DFT results

Compound & Symmetry & Method & Distance between nearest cobalt atoms [angstrom] & Minimum Zr–Co interatomic distance [angstrom] & Minimum Co–Pt interatomic distance [angstrom] \\
\hline
Zr$_{2}$Co$_{2}$Pt intermetallic & P4/mbm & r²SCAN & 2.32 & 2.56 & 2.74 \\